Computed values

Q: What does r²SCAN+rVV10 give for a free-standing (101) film of 5 cation layers cut from tetragonal (P42/nmc) ZrO2 (indexed on a 3.6 × 3.6 × 5.2 Å cell, with 3 NH3 taken up on each face per 45 Å² cell) (remark: not checked against measurements; it may have no barrier to the lower form; only metastable)?
A: The change from the bulk in the spacing between cation layers 1 and 2 (counted from the surface, mean of both faces) is 0.9 % and the change from the bulk in the spacing between cation layers 2 and 3 (counted from the surface, mean of both faces) is 0.5 %.

Q: What does r²SCAN+rVV10 give for Y-doped wurtzite Al$_{0.75}$Sc$_{0.25}$N with Y on 16.7% of cation sites ((0001) film, ε$_{xx}$ = ε$_{yy}$ = -1%, single SQS cell (Al$_{28}$Sc$_{12}$Y$_{8}$N$_{48}$))?
A: The mean Born effective charge of N (perpendicular to c) is -2.84 e and the mean Born effective charge of N (along c) is -2.97 e.

Q: What does r²SCAN+rVV10 give for (cyclopentadienyl)tris(dimethylamido)hafnium adsorbed on a full inhibitor layer of pivalic acid (bound by tBuCOOH + OH* → C5H9O2* + H2O; 2.8 per nm²) on non-crystalline SiO$_{2}$ with 4.1 surface OH groups per square nanometer (cell footprint 1.45 nm²) (remark: one patch of a glass that a learned potential made; the slab has a lower form)?
A: The shortest distance from the molecule's H to the surface's O is 2.51 Å, the height of the precursor's Hf above the undisturbed layer's top heavy atom is 0.6 Å and the net Bader charge of the adsorbed molecule is 0.02 e.

Task: estimate the r²SCAN on r²SCAN+rVV10 geometries result for a surface O atom (bonded to 2 Al, and to Al of the adsorbate; accepting an H bond from O; level with the adsorbate-free surface's top heavy atom; one of 2 alike) beside the adsorbed product of the step O-H* + O-AlEt2* → (O)2AlEt* + C2H6 (earlier: AlEt3 monomer binds at O-H and loses Et as C2H6) on hydroxylated α-Al$_{2}$O$_{3}$(0001) surface with 15.3 bridging OH groups per nm² (at a coverage of 0.73/nm²) (remark: the product may have lower forms).
Answer: Bader charge of O (ground state) -1.65 e, Bader charge of O (with the core hole, counting its charge) -0.93 e and range of the initial-state O 1s shifts over the like atoms (highest less lowest) 0.08 eV